Simulation summary

Compound	Case	Method	Remark	Local magnetic moment of the ejected fragment (atomic spheres) at 283.3 fs [μB]	Local magnetic moment of the ejected fragment (atomic spheres) at 380.8 fs [μB]	Local magnetic moment of the ejected fragment (atomic spheres) at 430.3 fs [μB]
amorphous HfO2 with 6.7 OH per nm², then modified (added HCl: 3.3 per nm²)	recoil ejection of HfCl(OH2) from the surface, kick along the outward normal to the group fragment of 1 Hf, 1 Cl, 1 O and 2 H as a whole, which has 5 Hf-O bonds to the surface and whose Hf lies 2.37 Å below the highest atom, 1.19 nm² cell at 0 K, one trajectory after a recoil of 11.6 eV, the departing fragment being the kicked atoms with any ligands that hung on them, less any that have broken away	r2SCAN molecular dynamics	may be off, as the trajectory didn't conserve energy well; a learned potential made the glass	0.00	0.00	0.00